First-principles data

ZnHg$_3$S$_4$ in P-43m, sulfur interstitial
functional: hybrid DFT (HSE06)
remark: further charges may be stable
transition level above valence band (+4/+2): 0.18 eV
transition level below conduction band (+4/+2): 0.86 eV
transition level above valence band (+2/0): 0.66 eV
transition level below conduction band (+2/0): 0.39 eV